Simulation summary

Task: estimate the Boltzmann transport at a constant relaxation time (r2SCAN's bands fitted to HSE06's, with spin-orbit coupling) result for tetragonal SrCa(O2)2 (space group P4/mmm, tetragonal) (temperature: 600, bands: hse06, doping: 19).
Answer: S (ne = 10¹⁹ cm⁻³, T = 600 K, constant τ) -368 uV/K, conductivity effective mass m*c for 10¹⁹ cm⁻³ n-type doping at 600 K 0.67 m_0, Nv*K* for 10¹⁹ electrons/cm³ at T = 600 K 1.5, power factor S²σ at optimal electron doping at 600 K for a relaxation time of 10 fs 35.9 μW/(cm K²), best-axis power factor S²σ at optimal electron doping at 600 K for a relaxation time of 10 fs 101.6 μW/(cm K²) and best-to-worst-axis S²σ ratio at 600 K, at the electron concentration that maximises the best-axis S²σ 6.1